Simulation summary

compound  symmetry  case  theory  remark  result  measured
monoclinic La₂FeMoO₆  P2₁/c, no. 14  (1 1 2) surface  r2SCAN  -  γ_surf 1.24 J m-2  -
cubic Zr₂Ni₆Al₅  Pm-3, no. 200  -  revTPSS  -  density 6.41 g cm⁻³; electronic density of states at the Fermi level N(EF) 0.49 per eV per atom  -
orthorhombic Ti₅W₃In₂  Cmmm, no. 65  -  r2SCAN  -  formation energy -0.15 eV/atom  -
orthorhombic Al₂SeO₆  P2₁2₁2, no. 18  -  HSE06  -  calculated Eg^dir 4.96 eV; density 4.78 g cm⁻³  -
Fe5O8  C2/m  -  r2SCAN+U  -  calculated bandgap energy 0.11 eV  -
rhombohedral LiMnF₃  R3c, no. 161  -  r2SCAN+U  -  elastic shear modulus 32 GPa; elastic modulus 82 GPa  -
monoclinic LiCo₂O₄  C2/c, no. 15  j: 0.3, double counting: following, bands: pbesol, kelvin: 600  PBEsol+DMFT at 600 K with J = 0.3 eV, paramagnetic  -  largest dynamically screened local magnetic moment along a single axis in the paramagnetic phase (DMFT) 0.91 μB; largest instantaneous local magnetic moment along one axis from DMFT 1.42 μB  -
tetragonal Nd₄Ru₂O₉  P-4, no. 81  -  r2SCAN  -  volume 14.6 Å^3/atom  -
monoclinic CaMn₂N₃  P2/c, no. 13  -  r2SCAN  -  K0 128 GPa  -
trigonal Mg₃Ga₂O₄  P-3m1, no. 164  -  r2SCAN  -  density 4.55 g cm⁻³; decomposition energy ΔEd (compound minus competing phases) 72 meV per atom; E_coh per atom 4.77 eV/atom; electronic density of states at the Fermi level N(EF) 0.06 per eV per atom  -
MgFe2O4  Fd-3m  -  r2SCAN+U  -  largest site-resolved magnetic moment 4.03 μB; volume magnetization μ0M 0.00 T; energy advantage of parallel spin alignment over the best alternative arrangement -2 meV per magnetic atom  ordered moment = 2.48 μB (spinel, for Fe, Fe3+ on octahedral B site, 14 mol% Mg on A sites, neutron diffraction), saturation magnetisation = 0.14 T (spinel, 293 K)
monoclinic CrTc₂O₂F₇  C2/c, no. 15  -  r2SCAN+U  -  elastic shear modulus 42 GPa; elastic modulus 92 GPa  -
rhombohedral Fe₂AlS₄  R3m, no. 160  -  r2SCAN  the magnetic order is undecided  largest site-resolved magnetic moment 3.47 μB; volume magnetization μ0M 0.37 T; spin polarization ratio at the Fermi energy (absolute value) 97 %; energy advantage of parallel spin alignment over the best alternative arrangement -248 meV per magnetic atom  -
monoclinic AgGaSiO₅  P2, no. 3  -  r2SCAN  -  formation energy -1.77 eV/atom  -
ZrSnS3  Pnma  -  G₀W₀@r2SCAN (with r2SCAN's spin-orbit coupling added)  -  calculated minimum direct band gap (G0W0+SOC) 1.99 eV; calculated direct QP gap minus fundamental QP gap (G_0W_0, SOC included) 0.00 eV  -
tetragonal Mn₂Pd₄As  P-4m2, no. 115  -  r2SCAN  -  elastic shear modulus 41 GPa; elastic modulus 112 GPa  -